formula	symmetry	theory	ΔE_f [eV per atom]
B1 Ca3 O3 P1	P6_3/mmc, #194	DFT (r2SCAN)	-2.6
Mo6 Te8 Th1	R-3, #148	DFT (r2SCAN)	-0.4